With r²SCAN ΔSCF on r²SCAN+rVV10 geometries, we obtain for a surface Co atom (bonded to 9 Co, and to Mo of the adsorbate; 0.1 Å below the adsorbate-free surface's top heavy atom) beside reacted MoOCl4 (split into Cl2MoO (on Co) and 2 × Cl (on Co)) on bare Co(0001) (coverage 1.19 per nm²) (remark: its lab check passed, but had no case like this; other products may be lower; about the mean of a spin-split line) a core-level Co 2p3/2 binding-energy shift (relative to the substrate's own line) of 0.32 eV, an initial-state part of the Co 2p3/2 shift (relative to the substrate's own line) of 0.16 eV and a final-state (screening) part of the Co 2p3/2 shift (relative to the substrate's own line) of 0.16 eV.
With PBEsol ΔSCF on r²SCAN+rVV10 geometries, we obtain for a surface Co atom (bonded to 7 Si, and to C of the adsorbate; 0.4 Å below the adsorbate-free surface's top heavy atom) beside reacted EtCOOH (split into C3H5O (on Co and Si) and OH (on Si)) on bare CoSi2(111), ending in a Si-Co-Si trilayer (coverage 0.91 per nm²) (remark: its lab check passed, but had no case like this; other products may be lower) a core-level Co 2p3/2 binding-energy shift (relative to the substrate's own line) of 0.36 eV.